{"formula": "Li₂InBi", "sg": "Fm-3m, no. 225", "xc": "r2SCAN+rVV10", "magnetic moment [μB per atom]": 0.0}
{"formula": "HfGeAs₂", "sg": "P4/nmm, no. 129", "xc": "r2SCAN+rVV10", "ΔHf [eV/atom]": -0.5}
{"formula": "BaTa₃Zn₅", "sg": "P-3m1, no. 164", "xc": "r2SCAN", "ΔHf [eV/atom]": -0.1}
{"formula": "Y9C", "sg": "R-3m", "xc": "r2SCAN", "remark": "the magnetic order is undecided", "largest site-resolved magnetic moment [μB]": 0.42, "μ0M [T]": 0.13, "absolute spin polarisation at the Fermi level [%]": 13, "magnetic energy difference ΔE = E_other − EFM (lowest-energy other order) [meV per magnetic atom]": -1}
{"formula": "ReSi₁₈N₃₀H₁₁", "sg": "P1, no. 1", "xc": "derived from DFT (r2SCAN)", "r2SCAN mean-field band gap underlying one-shot GW [eV]": 2.96}
{"formula": "Ag₂Cu₂SeO₅", "sg": "P2₁, no. 4", "xc": "r2SCAN+rVV10", "crystal density [g cm⁻³]": 6.62, "energy above the lowest-energy combination of other phases [meV/atom]": 80, "atomization energy per atom [eV/atom]": 3.75}
{"formula": "KBC2O6", "sg": "C2", "case": "(001) surface", "xc": "r2SCAN", "ionisation energy [eV]": 4.9}
{"formula": "FeCo₃Ni₃B₃(10-10) slab", "sg": "P6₃mc, no. 186", "xc": "r2SCAN", "WF [eV]": 4.8}
{"formula": "Zr₃NbFe₈(211) slab", "sg": "P-4m2, no. 115", "xc": "r2SCAN+rVV10", "surface energy per unit area [J/m^2]": 2.7}
{"formula": "GeN", "sg": "P6₃/mmc, no. 194", "xc": "r2SCAN", "ΔHf [eV/atom]": 0.1}
{"formula": "Mg3Ru2In5", "sg": "Cm", "xc": "r2SCAN", "magnetic moment [μB per atom]": 0.0}
{"formula": "Ba₃Al₂Ir₂O₁₂", "sg": "Pn-3m, no. 224", "xc": "r2SCAN", "calculated E_gap [eV]": 0.1}